Calculated properties

We ran r2SCAN+rVV10 on pyrite-type ZnSe2 (Pa-3) and found that its compression modulus is 70 GPa.

When phosphorus in an interstitial position in BiLuO4 (P4/nbm, tetragonal) is calculated with the study of a defect (r2SCAN, against HSE06's band edges), the mid-gap defect formation energy in the most favourable chemical-potential limit is 0.55 eV and the ΔEf of the interstitial (EF at mid-gap, μ of the pure element) is -8.91 eV.

When Pt3Se4 (R-3m, rhombohedral) is calculated with HSE06, the computed band-gap energy is 0.0 eV.

When Sc3CdC2 (P63/mmc) is calculated with r²SCAN, the formation energy is -0.5 eV per atom.

When the (10-12) surface plane of AlHf2N MAX phase is calculated with r²SCAN, the E_surf is 2.0 J/m^2.

When Br3La4Rh2 (P-3m1, trigonal) is calculated with optB86b-vdW, the formation energy is -1.3 eV per atom.

We ran r2SCAN+rVV10 on InGaAl2O6 (C2/m) and found that its magnetic moment is 0.0 μB per atom.

When Pd3Pt4 (P63/m, hexagonal) is calculated with r²SCAN, the mean atomic volume is 15 Å^3/atom.